Computed values

Formula & Symmetry & System & Method & Remark & Result \\
\hline
HfO$_{2}$ in the polar orthorhombic Pca2_1 phase & - & -2% biaxially strained (101) film, homogeneous polarization reversal along the T-phase path & r2SCAN+rVV10 & not checked against measurements & ferroelectric switching barrier 86.3 meV per formula unit; P$_{sp}$ (half the switching charge along c) 58.0 μC/cm²; spontaneous polarization in the film thickness direction 42.5 μC/cm² \\
amorphous SiO$_{2}$ with 4.1×10¹⁴ OH/cm² & - & pentakis(dimethylamido)tantalum adsorbed on a full inhibitor layer of (dimethylamino)trimethylsilane (bound by SiMe3(NMe2) + H* → SiC3H9* + C2H7N; 2.8 per nm²), supercell area of 1.45 nm² & transition-state theory on ωB97M-V//r2SCAN+rVV10 & not checked against measurements; one patch of a glass that a learned potential made; the slab has a lower form; with estimated vibrations & log10 of the rate coefficient for molecular desorption in s⁻¹ at 150 °C 11.9 \\
reaction Ru(C6H6)(chd)* → Ru(cyclo[CH2CHCHCHCHCH])(C6H6)* + H* on Ru(0001) precovered with 3.8 NH per nm² & - & 1.59 nm² cell, chd: 1,3-cyclohexadiene & rev-vdW-DF2 & this method missed its lab check on clean surfaces' barriers; any barrier to entering the layer is left out & energy of the activated complex relative to the reactant in the gas phase 0.04 eV \\
CaSi & Cmcm & Si on Ca's site paired with one Ca vacancy & RPBE & the same calculation in r2SCAN missed its lab check on diffusion in compounds; a lower path may exist & migration energy along a 0.83 eV; activation energy for diffusion along a (formation + migration), stoichiometric crystal at 300 °C 3.87 eV; activation energy for migration along [010] 0.83 eV; activation energy for diffusion along b (formation + migration), stoichiometric crystal at 300 °C 3.87 eV; migration barrier along c 0.73 eV; activation enthalpy for diffusion parallel to c, ΔH$_{f}$ + ΔH$_{m}$, at stoichiometry and 300 °C 3.78 eV \\
diamond(111), with one H on each top C atom & - & band of the C-H stretch of CH bonded to three C (one mode per cell) at the reacting site before the step C-H* + HfCl4 → C-HfCl3* + HCl, 0.9 nm² cell & r2SCAN+rVV10 & - & harmonic vibrational frequency 2920 cm^-1; anharmonic vibrational frequency in the Morse approximation 2784 cm^-1; harmonic wavenumber with deuterium substituted for hydrogen 2147 cm^-1 \\
monoclinic ZrO$_{2}$, space group P21/c, doped with gallium (12.5% of cation sites) and containing 3.12% compensating oxygen vacancies & - & epitaxially strained to the (111) plane of the polar phase at +2% biaxial strain, in its own lowest-energy orientation, single Zr$_{28}$Ga$_{4}$O$_{62}$ SQS & LDA & not checked against measurements & calculated band gap (counting any defect levels) 3.68 eV \\
cubic GaAs & - & Ta at an interstitial site (Ta$_{\mathrm{i}}$) & HSE & a lower state may be missing; this method missed its lab check on levels & E$_{ZPL}$ (hole capture, initial charge +1) 0.90 eV; lattice relaxation energy for hole capture by the +1 charge state 0.22 eV; mean phonon energy of the q → q + 1 hole-capture transition with q = +1 24 meV; lower-bound Huang-Rhys factor for capture of a hole by the defect with charge +1 9.4; crossing-point barrier for nonradiative multiphonon hole capture by the center in charge state +1 0.52 eV; E$_{em}$ (radiative h⁺ capture, initial charge +1) 0.68 eV \\
gas-phase dissociation TeMe(CF3)⁻ → TeMe⁻ + CF3 & - & - & ωB97M-V//ωB97X-D3(BJ) & not checked against measurements & dissociation energy at 0 K 1.09 eV \\
the reaction Ru(dmbd)* → Ru(CH3C(CH)C(CH2)CH3)* + H* on Ru/Si-terminated CsCl-type RuSi(110) & - & dmbd: 2,3-dimethylbutadiene & rev-vdW-DF2 & - & C-H separation at the saddle point for the dissociating bond 1.84 Å; TS imaginary mode frequency with a frozen slab (absolute value) 474 cm^-1; transition-state net Bader charge of the adsorbate -0.42 e; zero-point energy correction to the forward activation energy -0.18 eV \\
beta-Si$_{3}$N$_{4}$ (0001) surface, 6.0 NH$_{2}$/nm² + 6.0 NH/nm² & - & reaction N-H* + GaEt3 → N-GaEt2* + C2H6 (first ligand exchange), surface supercell of 1.50 nm² & rev-vdW-DF2//r2SCAN+rVV10 & r2SCAN+rVV10 missed its lab check on barriers & activation barrier from the adsorbed state 1.29 eV; E$_{TS}$ relative to separated reactants 0.30 eV; reverse barrier from the adsorbed products 1.43 eV; overall reaction barrier, maximum energy rise from any state to a subsequent state, including product desorption 1.29 eV \\
the reaction CH2C(N)CH2O* → CH2C(N)CHO* + H* on Cu(111) & - & - & harmonic transition-state theory on rev-vdW-DF2 & this method missed its lab check on barriers & log10 of the forward rate coefficient in s⁻¹ at 200 °C 4.6; log10 of the forward rate coefficient in s⁻¹ at 300 °C 6.1; log10 of the forward rate coefficient in s⁻¹ at 400 °C 7.2; log10 k$_{b}$ (s⁻¹ per site, unit coverages) at 300 °C 4.7 \\
non-crystalline Ga-Zn oxide of metal composition Ga:Zn = 5:1 & - & O atom (bonded to 2 Ga and 2 Zn at 1.85 to 2.38 Å), melt-quench model no. 2, without defects & HSE06 on r2SCAN geometries & such values missed their lab check; a learned potential made the glass & ¹⁷O quadrupolar coupling constant C_Q -4.76 MHz \\
bare Au(111) & - & ordered monolayer of the carboxylic acid C19H38O2 (R-COOH → RCOO* + ½ H2, R = octadecyl), 4.58 molecules per nm², 1 per cell & r2SCAN+rVV10 on rev-vdW-DF2 geometries & this kind of calculation missed its lab check; such changes were mostly too negative; without the herringbone reconstruction & work function shift ΔΦ on coating -0.74 eV \\
InGaZnO$_{4}$ & #10 & vacancy on the Ga sublattice (V$_{\mathrm{Ga}}$), Ga and Zn ordered in rows, charge -2, spin 1/2, about Cs symmetry, nucleus: In with 6 O at 2.09 to 2.25 Å, 4.81 Å from the atom with the most spin, mean of 2 alike & r2SCAN on HSE06 geometries & this charge is never the stable one; a lower, rearranged state exists; the state is in doubt & e²Qq/h of ¹¹⁵In 184 MHz; integrated spin magnetization in the atom's Voronoi volume 0.000 electrons \\
amorphous Al2O3 between Pt(111) electrodes & - & Pt atom (bonded to 1 Al at 2.45 Å and 9 Pt at 2.68 to 2.97 Å; in the electrode's outer plane) in a stack & PBEsol ΔSCF on r2SCAN geometries & atoms' shifts narrowly missed their lab check; one small model of the interface & XPS binding-energy shift of Pt 4f referenced to the average line in the electrode's interior 0.02 eV; initial-state component of the platinum 4f chemical shift from the mean peak position inside the electrode -0.33 eV; final-state relaxation contribution to the Pt 4f binding-energy shift with respect to the average line inside the electrode 0.35 eV \\
ZrCp adsorbed on Si-terminated ZrSi2(021) (axes c < a < b) & - & - & rev-vdW-DF2 & - & closest Zr(ads)–Si(surf) contact 2.65 Å; minimum Zr-Zr bond length between adsorbate and surface 3.14 Å; maximum Zr-C bond length within the adsorbate 2.52 Å; maximum C-C bond length within the adsorbate 1.43 Å \\
monoclinic HfO$_{2}$, space group P21/c, doped with bismuth (12.5% of cation sites) and containing 3.12% compensating oxygen vacancies & - & no applied stress, one SQS realization with cell contents Hf$_{28}$Bi$_{4}$O$_{62}$ & r2SCAN+rVV10 & not checked against measurements & calculated band gap (counting any defect levels) 2.91 eV \\
gaseous SeCl2 & - & name: selenium dichloride & ωB97X-D3(BJ) & - & harmonic frequency 1 of 3 (lowest to highest) 168 cm^-1; harmonic frequency 2 of 3 (lowest to highest) 433 cm^-1; harmonic frequency 3 of 3 (lowest to highest) 452 cm^-1 \\
bare Mo(110) & - & ordered monolayer of the amine C8H19N (R-NH2 → RNH2*, R = octyl), 4.77 molecules per nm², 1 per cell & BEEF-vdW on rev-vdW-DF2 geometries & not checked against measurements & per-molecule reaction energy ΔE$_{r}$ (from the uncoated surface and gaseous reactant, ΔE$_{r}$ < 0 favorable) -1.22 eV; work function of the bare surface 4.79 eV \\
reaction CH$_{2}$FCH$_{2}$F(g) + e⁻ → CH$_{2}$FCHF(g) + H⁻(g) & - & parent molecule: 1,2-difluoroethane & B2GP-PLYP-D3(BJ)//ωB97X-D3(BJ) & not checked against measurements & E$_{th}$ (thermochemical, 0 K) 3.61 eV \\
Ni$_{2}$Al$_{3}$ & #164 & Mg at an interstitial site (Mg$_{\mathrm{i}}$) & r2SCAN + defect scattering theory & not checked against measurements & Δρ$_{0}$,avg/c in the dilute limit 2.09 μΩ cm per at.%; specific residual resistivity along the a axis (dilute limit) 1.65 μΩ cm per at.%; specific residual resistivity along the c axis (dilute limit) 2.99 μΩ cm per at.% \\
aqueous-phase scission of the gallium–nitrogen bond in Ga(OH)$_{2}$(H$_{2}$O)-NHGa(OH)$_{2}$(H$_{2}$O) (a molecular model for GaN) by HBr & - & microsolvated by 3 additional H2O, c(preassociated etchant) = 1 mol/L, entering ligand first adds to the metal center & ωB97M-V/C-PCM//B3LYP-D4 & this method missed its lab check; the metal has fewer neighbors than in many solids, so may react far more easily than its film; the metal may hold too few waters; ωB97M-V's barriers on metals are below measured ones; forms with a further bridge, which can be much lower, were left out & overall free-energy barrier ΔG‡ (25 °C, largest climb from the reactants or any earlier minimum) 41.6 kJ mol⁻¹; common logarithm of the transition-state theory (TST) rate per bond per second with 1 molar pre-associated etchant at 25 °C 5.5 \\
ScZn$_{2}$ & #194 & r2SCAN lattice parameters and atomic positions & GGA-PBEsol & - & Sharvin conductance per unit area through the (0001) plane 0.512 ×10¹⁵ S/m²; Sharvin conductance per unit area through the (10$\bar{1}$0) plane 0.620 ×10¹⁵ S/m²; Sharvin conductance per unit area through the (11$\bar{2}$0) plane 0.621 ×10¹⁵ S/m²; Sharvin conductance per unit area through the (10$\bar{1}$1) plane 0.606 ×10¹⁵ S/m² \\
O$_{2}$-adsorbed slab of hydroxylated β-Ga$_{2}$O$_{3}$(010) with 5.8 terminal OH and 5.8 bridging OH per nm² & - & non-dissociative adsorption, θ = 0.73 nm⁻² & r2SCAN+rVV10 & - & smallest interatomic distance between non-bonded adsorbate O and surface Ga atoms 2.87 Å; largest change in oxygen-oxygen bond length on adsorption 0.001 Å \\
non-crystalline In-Ga oxide of metal composition In:Ga = 1:2 & - & Ga atom (neighbours O at 1.83, 1.87 and 1.88 Å; H at 1.59 Å; nearest metal In at 2.86 Å; 1.59 Å from the defect) at an O vacancy holding two H (charge +2; as one H on metal and a hydroxyl; the missing O was bonded to 1 In and 2 Ga; nearest metals Ga at 1.8 Å, In at 2.1 Å, Ga at 2.2 Å, In at 3.3 Å and Ga at 3.6 Å) & HSE06 ΔSCF on r2SCAN geometries & not checked against measurements; a learned potential made the glass; the structure isn't a minimum in HSE06; without the cell's charged background, about 0.2 eV higher per unit of positive charge & Ga 2p BE shift vs. mean Ga BE of the defect-free film -0.07 eV \\
Mo_2/Si(100)-(2×1) with each dimer capped by one NH$_{2}$ and one H, all NH$_{2}$ groups lying along one side of the row & - & most stable structure found, including reactions with the surface & GGA-PBEsol & the same calculation in r2SCAN+rVV10 missed its lab check; may include a change of the surface itself; an atom lies within the surface; it reacts with the surface, and a lower structure may well be missing & energy per atom relative to the bulk metal 2.10 eV; E$_{bind}$ per atom, free-atom reference (positive = stable) 5.02 eV \\
clean monoclinic ZrO$_{2}$($\bar{1}$11) slab & - & surface Zr atom (bonded to 6 O, and to Cl of the adsorbate; 0.9 Å below the adsorbate-free surface's top heavy atom) beside the adsorbed product of the step MoO2Cl2 → MoO2Cl* + Cl*, surface coverage 0.75 nm⁻² & r2SCAN on r2SCAN+rVV10 geometries & the product may have lower forms & Bader atomic charge q(Zr) in the electronic ground state 2.65 e; Bader atomic charge q(Zr) in the core-hole final state, hole charge counted 2.68 e \\
surface reaction cyclo[CH(SiCl$_{2}$)CHCHCHCH](ads) → cyclo[CH(SiCl)CHCHCHCH](ads) + Cl(ads) on tetragonal MoSi$_{2}$(112) (Si termination) & - & - & RPBE//rev-vdW-DF2 & not checked against measurements; the surface itself rearranges & energy of reaction with all species adsorbed separately -0.25 eV \\
Ir(111) with adsorbed SiCl$_{3}$CH$_{3}$ & - & - & optB88-vdW//rev-vdW-DF2 & the same calculation in rev-vdW-DF2 missed its lab check on binding energies & harmonic ΔG$_{ads}$ at 200 °C, 10 Pa 0.58 eV; harmonic ΔG$_{ads}$ at 300 °C, 10 Pa 0.81 eV; harmonic ΔG$_{ads}$ at 400 °C, 10 Pa 1.05 eV \\
corundum (Al$_{2}$O$_{3}$) & - & vacancy–C defect pair (V$_{\mathrm{Al}}$–C$_{\mathrm{Al}}$), q = 0, S = 1, approximate C1 symmetry & r2SCAN on HSE06 geometries & the ground state is unsure & net unpaired spin on all aluminum atoms combined -0.03 electrons; net unpaired spin on all carbon atoms combined 0.00 electrons; net unpaired spin on all oxygen atoms combined 2.03 electrons \\
non-crystalline In-Zn oxide of metal composition In:Zn = 1:1 & - & H atom (of a hydroxyl; nearest O at 1.007 and 1.60 Å; its O has In at 2.20 Å (which has 4 O), In at 2.24 Å (6 O), In at 2.27 Å (5 O)) at interstitial H (charge -1; as a hydroxyl; nearest metals Zn at 2.3 Å, In at 2.5 Å, In at 2.6 Å, In at 2.8 Å and In at 2.8 Å) & HSE06 on r2SCAN geometries & such values missed their lab check, which had only other elements; a learned potential made the glass; metals trap two of the electrons, and in HSE06 such forms are almost never as stable as charge +1; includes a lasting rearrangement of the glass & nuclear quadrupole coupling constant C_Q of ²H 0.175 MHz; EFG tensor asymmetry 0.07 \\
aqueous Si(NH2)(OH)2-NH2 & - & before any attack on the bond shown by the dash & ωB97M-V/SMD//B3LYP-D4 & - & Si-N Wiberg bond order (bond to the leaving group) 0.83; IAO atomic charge at the Si centre 1.85 e; charge of the departing N atom in the intrinsic atomic orbital basis -1.07 e; HOMO level -9.861 eV; lowest virtual orbital energy ε$_{L}$ (possibly a diffuse state) 0.706 eV \\